DFT results

Q: What does DFT-r2SCAN give for a (101)-oriented Ti$_2$VGe$_2$ surface [No. 127] (9.3 Å thick film)?
A: The average nearest-neighbor distance is 2.525 Å, the slab thickness between the outermost nuclei is 8.778 Å and the smallest interatomic separation is 2.476 Å.

Q: What does r²SCAN+D3(BJ) give for a sheet of MoReS3Se [P2/m] (1 layer)?
A: The average nearest-neighbor distance is 2.400 Å, the thickness between the outermost atoms is 3.263 Å, the unit-cell parameter a is 3.157 Å and the cell length b is 5.611 Å.

Task: estimate the DFT-PBEsol result for a (100)-oriented YFeB surface [No. 129] (3.5 Å thick film).
Answer: average nearest-neighbor distance 2.173 Å, slab thickness between the outermost nuclei 1.876 Å and smallest interatomic separation 1.930 Å

Task: estimate the DFT-r2SCAN result for a (100)-oriented Ba$_3$Pt$_7$Ga$_2$ surface [No. 12] (9.2 Å thick film).
Answer: average nearest-neighbor distance 2.712 Å, slab thickness between the outermost nuclei 7.999 Å and smallest interatomic separation 2.485 Å